Simulation summary

the Σ33 (441)[1-10] symmetric tilt grain boundary in fcc Al was studied in DFT-r2SCAN, where its shortest Al-Al distance equals 2.58 Å.

the Σ77 (645)[11-2] symmetric tilt grain boundary in CsCl-type NiAl was studied in DFT-r2SCAN (remark: a lower structure may exist), where its shortest Al-Al distance equals 2.69 Å, its shortest Al-Ni distance equals 2.27 Å and its shortest Ni-Ni distance equals 2.34 Å.

Within DFT-r2SCAN, the Σ75 (7-51)[11-2] symmetric tilt grain boundary in CsCl-type RuAl is found to have a shortest Al-Al distance of 2.68 Å, a shortest Al-Ru distance of 2.34 Å and a shortest Ru-Ru distance of 2.39 Å.